Calculated properties

crystal, system, theory, remark, result
a-SiO2 slab carrying 1.4 free OH per nm² of surface, "etch step (*O)3Si(OH) + HCl(g) → (*O)3SiCl + H2O(g) (HCl replacing OH), four-coordinate Si site, Si-O = 1.62/1.64/1.64/1.66 Å in the initial state, 1.62 Å bond dissociates, 1.45 nm² periodic cell", HSE06-D3(BJ)//r2SCAN+rVV10 with a CCSD(T) cluster correction, "not checked against measurements; one patch of a glass that a learned potential made; one site of one small amorphous model; other bonds change too; the surface is metastable, as it has a lower form", "reaction energy (from the separated reactants to the separated products) 0.15 eV; reaction energy (from the separated reactants to the adsorbed products, before desorption) -0.17 eV; desorption energy of the gaseous product 0.31 eV"
reaction Mo((CH3)3CN)2(CH3NCH2)(N(CH3)2)* → Mo((CH3)3CN)2(N(CH3)2)* + CH3NCH2* on Mo(110), -, r2SCAN+rVV10//rev-vdW-DF2, this method puts whole depositions too far uphill, reaction energy (each species adsorbed separately) -1.10 eV
amorphous In-Ga-Zn oxide (In:Ga:Zn = 1:4:1), "O atom (bonded to 2 Ga and 1 Zn at 1.82 to 1.97 Å), defect-free, quenched sample 2", LAK on r2SCAN geometries, such values missed their lab check; a learned potential made the glass, quadrupole coupling C_Q of ¹⁷O 4.61 MHz
clean Si(100)-p(2×2) surface with asymmetric dimers, "F atom (bonded to Si of the surface; one of 3 alike) of reacted SF6 (split into F3S (on Si) and 3 × F (on Si)), adsorbate coverage of 0.85 per nm²", r2SCAN ΔSCF on r2SCAN+rVV10 geometries, "its lab check passed, but had no case like this; other products may be lower", "core-level F 1s binding energy (from the vacuum level of the adsorbate-free surface, calibrated to one measured line) 690.50 eV"